Calculated properties

## monoclinic In2GaBi (space group #11)
r2SCAN+rVV10 results
Re(ε) at 633 nm: -35
imaginary dielectric function ε_2(633 nm): 24